DFT results

r2SCAN gives ZrV5C6 (C2/m) a volume of 9.6 Å³ per atom.
r2SCAN predicts that B19 VPt (Pmma) has a shear modulus of 120 GPa and a Young's modulus of 305 GPa.
r2SCAN predicts that Mg2HgZnTe4 (I-42m) has a density of 5.23 g/cm³, an energy above competing phases of 14 meV/atom and a cohesive energy of 2.51 eV/atom.
HSE06 with spin-orbit coupling where it matters, over all directions gives Ga₄Al₂O₉ (P-3c1) a mean electron effective mass of 0.32 electron masses.
r2SCAN gives Na3B5O8S (P21/c) a calculated band gap of 4.49 eV.
r2SCAN gives the (111) surface of Co2VAl (Fm-3m) a surface energy of 3.08 J/m².
r²SCAN+rVV10 gives SrSn₃Se₄ (R-3m) a shear modulus of 30 GPa and a Young's modulus of 77 GPa.
learned potential, on a structure that it relaxed and DFT didn't gives the (001) surface of Ti2NbZn (I4/mmm) an adsorption energy of CO by a learned potential, on a structure that it relaxed and DFT didn't of -3.20 eV.
r²SCAN+U predicts that PbVTeO₆ (P-31c) has a net magnetic moment of 0.00 μB per atom.
HSE06 gives Li₅ScO₄ (Pbca) a calculated least direct gap of 6.28 eV.
an optimally tuned hybrid (PBE-based, with a spin-orbit correction) predicts that K₂AgP (Cmcm) has a calculated excess of the least direct gap over the band gap, by the optimally tuned hybrid of 0.12 eV.
r²SCAN+U gives Sr4Ca3Co4Ge(PO4)8 (P1) a bulk modulus of 83 GPa.